Computed values

Task: estimate the PET-OMat-S (machine-learned potential) result for ReLi2Br4Cl2 in P-1 (remark: not the ground state; doubtful: it includes the strain energy of another functional's geometry).
Answer: E_mix (ref. Li2ReCl6 and Li2ReBr6, both R-3) 0.608 meV/atom